First-principles data

We ran harmonic transition-state theory on optB88-vdW//rev-vdW-DF2 on adsorbed Al(CH₃)I₂ → adsorbed Al(CH₃)I + adsorbed I on θ-CuAl₂(101) with Al/Cu termination (remark: the same calculation in rev-vdW-DF2 missed its lab check on barriers; the saddle has no imaginary mode on a rigid slab; the saddle is mainly another motion than the bond's breaking) and found that its log10 of the forward rate coefficient in s⁻¹ at 200 °C is 12.2, its log10 of the forward rate coefficient in s⁻¹ at 300 °C is 12.2, its log10 of the forward rate coefficient in s⁻¹ at 400 °C is 12.2, its log10 of the site-normalized backward rate constant in s⁻¹ at unit coverages, 300 °C is 10.8 and its log10 of the reaction probability per gas-surface collision at 300 °C is 0.0. We ran harmonic transition-state theory on rev-vdW-DF2 on the reaction MoHCp(CO)* → MoH(Cp)* + CO* on Mo(110) (remark: this method missed its lab check on barriers; only an estimate, as no saddle converged) and found that its log10 of the forward rate coefficient in s⁻¹ at 200 °C is 3.4, its log10 of the forward rate coefficient in s⁻¹ at 300 °C is 5.2 and its log10 of the forward rate coefficient in s⁻¹ at 400 °C is 6.4. When the reaction Ni(tmeda)Cl2* → Ni(tmeda)Cl* + Cl* on Al-terminated NiAl(100) (tmeda: tetramethylethylenediamine) is calculated with harmonic transition-state theory on r²SCAN+rVV10//rev-vdW-DF2 (remark: the same calculation in rev-vdW-DF2 missed its lab check on barriers; may be bound too weakly, as this method favours another spin; it probably has a faster way to split), the log10 of the forward rate coefficient in s⁻¹ at 200 °C is 10.9, the log10 of the forward rate coefficient in s⁻¹ at 300 °C is 11.2, the log10 of the forward rate coefficient in s⁻¹ at 400 °C is 11.4, the log10 of the site-normalized backward rate constant in s⁻¹ at unit coverages, 300 °C is 8.7 and the log10 of the reaction probability per gas-surface collision at 300 °C is 0.0. We ran harmonic transition-state theory on r²SCAN+rVV10//rev-vdW-DF2 on Ir(CH₂CHCH₂)* dissociation to Ir(CH₂CCH₂)* + H* on N/Ir(111) with 5.8 N atoms/nm² (1.03 nm² cell) (remark: the same calculation in rev-vdW-DF2 missed its lab check on clean surfaces' barriers; the barrier may be too low, as DFT didn't follow the whole path; DFT didn't follow the whole path) and found that its log10 of the forward rate coefficient in s⁻¹ at 200 °C is -2.6, its log10 of the forward rate coefficient in s⁻¹ at 300 °C is 0.3, its log10 of the forward rate coefficient in s⁻¹ at 400 °C is 2.4 and its log10 of the site-normalized backward rate constant in s⁻¹ at unit coverages, 300 °C is 8.6. When HCOOH* → COOH* + H* on Ru(10-15) with 1.2 chd per nm² (1.69 nm² cell, chd: 1,3-cyclohexadiene) is calculated with harmonic transition-state theory on RPBE//rev-vdW-DF2 (remark: the saddle is mainly another motion than the bond's breaking), the log10 of the forward rate coefficient in s⁻¹ at 200 °C is 12.7, the log10 of the forward rate coefficient in s⁻¹ at 300 °C is 12.8, the log10 of the forward rate coefficient in s⁻¹ at 400 °C is 12.9 and the log10 of the site-normalized backward rate constant in s⁻¹ at unit coverages, 300 °C is 5.2. We ran harmonic transition-state theory on r²SCAN+rVV10//rev-vdW-DF2 on the reaction AlCl* + H* → Al* + HCl* on Al/Ru-terminated RuAl(110) (remark: the same calculation in rev-vdW-DF2 missed its lab check on barriers; the path's real top is probably higher; only an estimate, as no saddle converged; the slab's lower magnetic state isn't used) and found that its log10(kf/s⁻¹) at 200 °C, per site at unit coverages is -13.8, its log10(kf/s⁻¹) at 300 °C, per site at unit coverages is -8.8, its log10(kf/s⁻¹) at 400 °C, per site at unit coverages is -5.3 and its log10 of the site-normalized backward rate constant in s⁻¹ at unit coverages, 300 °C is 10.1. When CHC(O)CHCC* + O* → CCCHC(C)O* + OH* on Rh(100) is calculated with harmonic transition-state theory on RPBE//rev-vdW-DF2, the log10(kf/s⁻¹) at 200 °C, per site at unit coverages is 7.5, the log10(kf/s⁻¹) at 300 °C, per site at unit coverages is 8.5, the log10(kf/s⁻¹) at 400 °C, per site at unit coverages is 9.2 and the log10 of the site-normalized backward rate constant in s⁻¹ at unit coverages, 300 °C is 4.8. We ran harmonic transition-state theory on r²SCAN+rVV10//rev-vdW-DF2 on the surface dissociation step IrH(PF₃)₄* + * → Ir(PF₃)₄* + H* on Al/Ir-terminated IrAl(110) (remark: the same calculation in rev-vdW-DF2 missed its lab check on barriers; the barrier may be far too high, as the top wasn't joined to the reactant; no saddle, as the path falls straight to the products; further bonds break past the saddle) and found that its log10 of the forward rate coefficient in s⁻¹ at 200 °C is 7.2, its log10 of the forward rate coefficient in s⁻¹ at 300 °C is 8.2, its log10 of the forward rate coefficient in s⁻¹ at 400 °C is 8.9, its log10 of the site-normalized backward rate constant in s⁻¹ at unit coverages, 300 °C is -5.0 and its log10 of the reaction probability per gas-surface collision at 300 °C is -3.8. When the reaction SiHCl3* → SiCl3* + H* on Si-terminated C54-TiSi2(111) precovered with 5.9 I per nm² (1.36 nm² cell) is calculated with harmonic transition-state theory on r²SCAN+rVV10//rev-vdW-DF2 (remark: the same calculation in rev-vdW-DF2 missed its lab check on clean surfaces' barriers; the layer has a lower arrangement that the search missed; the barrier may be too high, as the path starts above the reactants' lowest state; the surface itself rearranges; the layer rearranges into a higher form than its reference, and a lower one may exist; may be too fast, as any rise to the separated fragments isn't counted), the log10 of the forward rate coefficient in s⁻¹ at 200 °C is -4.6, the log10 of the forward rate coefficient in s⁻¹ at 300 °C is -1.9, the log10 of the forward rate coefficient in s⁻¹ at 400 °C is 0.0 and the base-10 logarithm of the reaction probability per incident gas molecule at 300 °C, if not blocked by the layer is -15.2. When the surface reaction MoCl₄* + H* → MoCl₃* + HCl* on the Si-terminated Mo₅Si₃(110) surface is calculated with harmonic transition-state theory on r²SCAN+rVV10//rev-vdW-DF2 (remark: the same calculation in rev-vdW-DF2 missed its lab check on barriers; a bond is so stretched that an adsorbate may be little more than its pieces; the barrier may be far too high, as the path may not begin at the reactant's lowest pose; the path may not begin at the reactant's pose; only an estimate, as no saddle converged; further bonds break past the saddle), the log10(kf/s⁻¹) at 200 °C, per site at unit coverages is -10.4, the log10(kf/s⁻¹) at 300 °C, per site at unit coverages is -6.2 and the log10(kf/s⁻¹) at 400 °C, per site at unit coverages is -3.2. When the reaction SiClCH3* → SiCH3* + Cl* on Co/Si-terminated CoSi2(110) is calculated with harmonic transition-state theory on rev-vdW-DF2 (remark: this method missed its lab check on barriers), the log10 of the forward rate coefficient in s⁻¹ at 200 °C is 10.1, the log10 of the forward rate coefficient in s⁻¹ at 300 °C is 10.6, the log10 of the forward rate coefficient in s⁻¹ at 400 °C is 10.9 and the log10 of the site-normalized backward rate constant in s⁻¹ at unit coverages, 300 °C is 7.0. When the reaction AlH2(EtCp)* → AlH2* + (EtCp)* on Al-terminated Ni2Al3(10-11) is calculated with harmonic transition-state theory on rev-vdW-DF2 (remark: this method missed its lab check on barriers; an adsorbate's ring lies on the surface, and has nearly left its metal), the log10 of the forward rate coefficient in s⁻¹ at 200 °C is 9.6, the log10 of the forward rate coefficient in s⁻¹ at 300 °C is 10.7 and the log10 of the forward rate coefficient in s⁻¹ at 400 °C is 11.4. We ran harmonic transition-state theory on rev-vdW-DF2 on the reaction Si2H6* + F* → SiH3SiH2* + HF* on Si-terminated tetragonal MoSi2(112) precovered with 14.5 F per nm² (1.24 nm² cell) (remark: this method missed its lab check on clean surfaces' barriers; the surface itself rearranges; the layer rearranges into a lower form than its reference; the layer has a lower arrangement that the search missed; the barrier may be too high, as the path starts above the reactants' lowest state; the layer rearranges into a higher form than its reference, and a lower one may exist; may include a further rebuilding of the surface) and found that its log10(kf/s⁻¹) at 200 °C, per site at unit coverages is -16.8, its log10(kf/s⁻¹) at 300 °C, per site at unit coverages is -11.7 and its log10(kf/s⁻¹) at 400 °C, per site at unit coverages is -8.1. When cleavage of Al(C₂H₅)₃Br* into Al(C₂H₅)₃* + Br* on a D0₂₃ ZrAl₃(110) slab terminated by Al is calculated with harmonic transition-state theory on optB88-vdW//rev-vdW-DF2 (remark: the same calculation in rev-vdW-DF2 missed its lab check on barriers), the log10 of the forward rate coefficient in s⁻¹ at 200 °C is 8.9, the log10 of the forward rate coefficient in s⁻¹ at 300 °C is 9.7, the log10 of the forward rate coefficient in s⁻¹ at 400 °C is 10.2 and the log10 of the site-normalized backward rate constant in s⁻¹ at unit coverages, 300 °C is 7.0. We ran harmonic transition-state theory on r²SCAN+rVV10//rev-vdW-DF2 on the elementary step Cu(CH₃NC(CH₃)NCH₂)* -> Cu* + CH₃NC(CH₃)NCH₂* over Al/Cu-terminated η2-CuAl(001), axis setting b < c < a (remark: the same calculation in rev-vdW-DF2 missed its lab check on barriers) and found that its log10 of the forward rate coefficient in s⁻¹ at 200 °C is 3.2, its log10 of the forward rate coefficient in s⁻¹ at 300 °C is 4.9, its log10 of the forward rate coefficient in s⁻¹ at 400 °C is 6.1 and its log10 of the site-normalized backward rate constant in s⁻¹ at unit coverages, 300 °C is 5.4. We ran harmonic transition-state theory on optB88-vdW//rev-vdW-DF2 on SiCl₄* → SiCl₃* + Cl* on the Ni-terminated (100) surface of δ-Ni₂Si (b < a < c setting) with 2.9 CH₂CHCH₂/nm² preadsorbed (1.05 nm² cell) (remark: the same calculation in rev-vdW-DF2 missed its lab check on clean surfaces' barriers; the layer rearranges into a higher form than its reference, and a lower one may exist; may be too fast, as any rise to the separated fragments isn't counted) and found that its log10 of the forward rate coefficient in s⁻¹ at 200 °C is 1.0, its log10 of the forward rate coefficient in s⁻¹ at 300 °C is 2.9, its log10 of the forward rate coefficient in s⁻¹ at 400 °C is 4.2 and its base-10 logarithm of the reaction probability per incident gas molecule at 300 °C, if not blocked by the layer is -7.5. We ran harmonic transition-state theory on r²SCAN+rVV10//rev-vdW-DF2 on the reaction SiH3Cl* → SiH2Cl* + H* on Si-terminated NbSi2(10-12) precovered with 3.9 N(CH3)2 per nm² (1.53 nm² cell) (remark: the same calculation in rev-vdW-DF2 missed its lab check on clean surfaces' barriers; an adsorbed state may be short-lived; the layer rearranges into a higher form than its reference, and a lower one may exist) and found that its log10 of the forward rate coefficient in s⁻¹ at 200 °C is 10.1, its log10 of the forward rate coefficient in s⁻¹ at 300 °C is 10.2 and its log10 of the forward rate coefficient in s⁻¹ at 400 °C is 10.3. When the reaction SiH3CH3* → CH3* + SiH3* on Si-terminated Mo3Si(110) precovered with 7.4 CH3 per nm² (1.35 nm² cell) is calculated with harmonic transition-state theory on RPBE//rev-vdW-DF2 (remark: the layer rearranges into a higher form than its reference, and a lower one may exist; the layer has a lower arrangement that the search missed; the reactant is unbound in this method, so this means little), the log10 of the forward rate coefficient in s⁻¹ at 200 °C is 1.2, the log10 of the forward rate coefficient in s⁻¹ at 300 °C is 3.2 and the log10 of the forward rate coefficient in s⁻¹ at 400 °C is 4.6. When the splitting of surface-bound Mo(NH₃)(PF₃)₃ into surface-bound Mo(NH₂)(PF₃)₃ and one hydrogen adatom on the (001) face of beta-Mo₂N terminated by molybdenum and nitrogen is calculated with harmonic transition-state theory on rev-vdW-DF2 (remark: this method missed its lab check on barriers; only an estimate, as no saddle converged), the log10 of the forward rate coefficient in s⁻¹ at 200 °C is 8.3, the log10 of the forward rate coefficient in s⁻¹ at 300 °C is 8.9, the log10 of the forward rate coefficient in s⁻¹ at 400 °C is 9.4 and the log10 of the site-normalized backward rate constant in s⁻¹ at unit coverages, 300 °C is -3.2. When SiH₃CH₃* → CH₃* + SiH₃* on tetragonal WSi₂(112) (Si-terminated) with 8.0 Cl/nm² preadsorbed (1.24 nm² cell) is calculated with harmonic transition-state theory on r²SCAN+rVV10//rev-vdW-DF2 (remark: the same calculation in rev-vdW-DF2 missed its lab check on clean surfaces' barriers; the surface itself rearranges; the layer rearranges into a lower form than its reference; the layer has a lower arrangement that the search missed; counts from the reactant's rearranged layer; the top may be too high, as its layer is in a higher form than the reactant's; may include a further rebuilding of the surface; only an estimate, as no saddle converged), the log10 of the forward rate coefficient in s⁻¹ at 200 °C is -23.3, the log10 of the forward rate coefficient in s⁻¹ at 300 °C is -17.5 and the log10 of the forward rate coefficient in s⁻¹ at 400 °C is -13.4. We ran harmonic transition-state theory on optB88-vdW//rev-vdW-DF2 on the reaction Hf(HBr)(NH2)Br3* → Hf(NH2)Br3* + HBr* on Hf/N-terminated HfN(100) (remark: the same calculation in rev-vdW-DF2 missed its lab check on barriers; freeing the products takes more than this barrier; a reactant or product has no intact minimum) and found that its log10 of the forward rate coefficient in s⁻¹ at 200 °C is 10.2, its log10 of the forward rate coefficient in s⁻¹ at 300 °C is 10.6 and its log10 of the forward rate coefficient in s⁻¹ at 400 °C is 10.8. When Ta(CH₃O)₄* + NH₃* formation from Ta(CH₃O)₄(NH₃)* on the (10-11) plane of ε-TaN with a terminating N layer is calculated with harmonic transition-state theory on r²SCAN+rVV10//rev-vdW-DF2 (remark: the same calculation in rev-vdW-DF2 missed its lab check on barriers), the log10 of the forward rate coefficient in s⁻¹ at 200 °C is 7.3, the log10 of the forward rate coefficient in s⁻¹ at 300 °C is 8.6, the log10 of the forward rate coefficient in s⁻¹ at 400 °C is 9.4 and the log10 of the site-normalized backward rate constant in s⁻¹ at unit coverages, 300 °C is -2.1.